Simulation summary

Compound  Symmetry  System  Functional  Remark  Result
molybdenum  Im-3m  Ni solute–vacancy exchange jump into a neighboring Mo site, jump distance 2.73 Å, fractional displacement (0.5, 0.5, 0.5)  DFT (PBEsol)  not checked against measurements  forward hop barrier 0.65 eV
am-InGaZnO4  -  O atom (bonded to 2 In and 1 Ga; 3.56 Å from the defect) at interstitial H (charge -1; as H on metal; nearest metals Ga at 1.6 Å, Ga at 2.1 Å, Zn at 3.3 Å, In at 3.3 Å and Ga at 3.3 Å)  HSE06 on r2SCAN geometries  such values missed their lab check; a learned potential made the glass; usually not the lowest form at this charge  C_Q(¹⁷O) 4.65 MHz
zinc-blende cobalt mononitride  -  -  rev-vdW-DF2  has imaginary modes  d_min(Co-Co) 2.992 Å; nearest Co–N separation 1.832 Å; d_min(N-N) 2.992 Å
O interstitial in an amorphous In-Ga mixed oxide (In:Ga = 2:1 by moles of metal)  -  peroxide site, distances for charge 0: r(In–O_a) = 2.15, 2.15 Å, r(Ga–O_b) = 1.93 Å, r(In–O_b) = 2.30 Å  HSE06 hybrid DFT  a learned potential made the glass; not checked against measurements, and a related check on crystals missed; the RPA puts such levels lower in energy; one site in one model  Ec − ε(0/2-) 0.51 eV
N on O's site in amorphous In-Ga oxide (In:Ga = 1:5)  -  at an O site originally bonded to Ga at 1.87 Å, Ga at 1.91 Å, Ga at 1.92 Å, Fermi level at the conduction band minimum, against ½N2 and ½O2  HSE06 hybrid DFT  a learned potential made the glass; not checked against measurements, and a related check on crystals missed; a single hole may be bound too weakly; one site in one model  formation energy in charge state 0 4.24 eV
C  Fd-3m  Al on C's site, net spin 1 μB at charge 0 and 0 μB at charge -1  HISS  this method missed its lab check  acceptor ionization energy (0/-) 1.09 eV; Ec − ε(0/-) 4.92 eV
reaction Rh(CH2CHCH2)3(g) + 6 chd(g) → Rh(s) + 6 C6H6(g) + 3 CH3CHCH2(g) + 9/2 H2(g)  -  chd: 1,3-cyclohexadiene  rev-vdW-DF2  this method missed its lab check, putting depositions too far uphill  ΔEel for the reaction -3.08 eV; Gibbs reaction energy at 200 °C, all gases at 1 bar each -8.13 eV; Gibbs reaction energy at 300 °C, all gases at 1 bar each -8.98 eV; Gibbs reaction energy at 400 °C, all gases at 1 bar each -9.85 eV
isolated neutral In–Tl diatomic system  -  lowest state found, E(AB) − E(A) − E(B)  scalar-relativistic CCSD(T)  not checked against measurements; lacks spin-orbit coupling, which matters here  E_int at R = 1.2 Å 145.9 eV; E_int at R = 1.3 Å 94.66 eV; E_int at R = 1.4 Å 61.34 eV; E_int at R = 1.5 Å 39.83 eV; E_int at R = 1.6 Å 25.85 eV; E_int at R = 1.8 Å 10.65 eV